With DFT-r2SCAN, we obtain for a (131) slab of Mg$_2$HfIn$_3$ (Cmmm) a WF of 4.07 eV.
With DFT-r2SCAN, we obtain for a (116) slab of Pt$_4$Cu$_3$Si (I4/mmm) a WF of 5.10 eV.
Calculations on a (201) slab of TaRh (P4/mmm) with DFT-r2SCAN yield a WF of 4.40 eV.
With RPBE, we obtain for the (010) surface of AgSn3Se4 (Cmmm) a WF of 4.49 eV.
With DFT-r2SCAN, we obtain for a (31$\bar{2}$) slab of Pd$_6$PtIn (C2/m) a WF of 5.07 eV.
With DFT-r2SCAN, we obtain for a (120) slab of Sr$_2$Cu$_3$Ge$_5$ (Ibam) a WF of 3.62 eV.
With DFT-r2SCAN, we obtain for the (111) surface of Pd5SnP (P4/mmm) a WF of 4.72 eV.
Calculations on a (112) slab of ScCoGa$_5$ (P4/mmm) (no spin) with DFT-r2SCAN yield a WF of 4.53 eV.
Calculations on the (0001) surface of BaNi3Si2 (P63/mmc) (no spin) with DFT-r2SCAN yield a WF of 2.11 eV.
Calculations on a (113) slab of NbCuSi$_2$ (P4/nmm) with DFT-r2SCAN yield a WF of 4.56 eV.
Calculations on a (101) slab of zirconium monogermanide (Cmcm) with DFT-r2SCAN yield a WF of 4.13 eV.
Calculations on a (010) slab of ZrPd (Cmcm) with DFT-r2SCAN yield a WF of 3.76 eV.
With DFT-r2SCAN, we obtain for the (010) surface of β-WB (Cmcm) a WF of 4.57 eV.
With r2SCAN+rVV10, we obtain for a (111) slab of Zr$_8$ON$_2$ (C2/m) a WF of 3.31 eV.
Calculations on a (116) slab of D023 hafnium trialuminide with DFT-r2SCAN yield a WF of 4.23 eV.
Calculations on a (001) slab of Nb$_5$Se$_2$ (I4/mmm) with vdW-DF3-opt2 yield a WF of 4.31 eV.
With DFT-r2SCAN, we obtain for a (111) slab of Zr$_2$RuOs (Fm$\bar{3}$m) a WF of 3.53 eV.
Calculations on a (113) slab of GeAsTe$_2$ (P4/mmm) with r2SCAN+rVV10 yield a WF of 4.62 eV.
Calculations on a (11$\bar{2}$) slab of BaGaN (C2/m) with DFT-r2SCAN yield a WF of 2.41 eV.
With DFT-PBEsol, we obtain for a (221) slab of L12 TaRh$_3$ a WF of 4.65 eV.
Calculations on a (210) slab of Gd$_2$Ni$_2$Zn (P4/mbm) with DFT-r2SCAN yield a WF of 3.34 eV.
With DFT-r2SCAN, we obtain for a (113) slab of TaNi$_6$Ga (P4/mmm) (no spin) a WF of 4.78 eV.
With DFT-r2SCAN, we obtain for a (213) slab of Pd$_2$Bi (I4/mmm) a WF of 4.33 eV.
With DFT-r2SCAN, we obtain for a (001) slab of FeCoSi (Pnma) a WF of 4.82 eV.